{"formula": "Ba4SbTe2I", "sg": "I4/mmm", "xc": "PET-MAD-S 1.6 (machine-learned potential)", "G_VRH [GPa]": 16.27, "isotropic Young's modulus in the Voigt–Reuss–Hill (VRH) scheme [GPa]": 40.57, "stiffness matrix element C11 [GPa]": 69.43, "stiffness matrix element C12 [GPa]": 7.89, "stiffness matrix element C13 [GPa]": 7.75, "stiffness matrix element C33 [GPa]": 55.85}
{"formula": "AlBi3Mo4N12", "sg": "C2", "xc": "PET-OMAD-S (machine-learned potential)", "G_VRH [GPa]": 47.80, "isotropic Young's modulus in the Voigt–Reuss–Hill (VRH) scheme [GPa]": 122.0, "ν_VRH": 0.276, "polycrystalline P-wave velocity [km/s]": 4.678, "transverse wave speed cT in a polycrystalline solid [km/s]": 2.602, "θD^el [K]": 356.4}